Computed values

B3LYP-D4/C-PCM with 12 explicit outer waters predicts that [Ru(NO3)(OH)(H2O)4]⁰(aq) (octahedral, singlet, ligand bound by 1 O; ligand, in any protonation state: nitrate) has an average Ru–O(ligand) bond length of 2.084 Å, a mean Ru–O(hydroxido) bond length of 2.111 Å, a d_avg(Ru–OH₂) of 2.148 Å, a total number of HBs donated to the outer solvating waters of 8 and a number of H-bonds accepted by the solute from the outer waters of 6.